tetragonal MgAu3 (I4/mmm) / r2SCAN meta-GGA / states at Fermi level with spin-orbit coupling 0.25 per eV per atom
hexagonal MgHfIn (P6_3/mmc) / r2SCAN meta-GGA / states at Fermi level with spin-orbit coupling 0.30 per eV per atom